Calculated properties

## SrCa2Ir in Pnma
DFT (r2SCAN) results
formation energy from the elements: -0.3 eV per atom

## SnTe₃ in P2₁/m
r²SCAN+rVV10 results
net magnetic moment μ: 0.0 μB per atom

## Sr4V4O11 in Pm
r²SCAN+U, with HSE06's ε∞ results
static dielectric constant: 33

## NbSe2I2 in C2/m
r²SCAN+rVV10 results
compression modulus: 22 GPa